DFT results

Within PBEsol on HSE06 geometries, interstitial Co in zinc-blende GaAs (F-43m) (charge +1, spin 1, about Td symmetry, nucleus: As with 4 Ga at 2.47 to 2.49 Å and 1 Co at 2.83 Å, 2.83 Å from the atom with the most spin, mean of 6 alike) is found to have a ⁷⁵As NQCC of 42.8 MHz and an atomic spin population (Voronoi partitioning) of 0.017 electrons.